Computed values

[HISS] BaCaCdAs2 (Cmc21, No. 36): theoretical band gap = 1.59 eV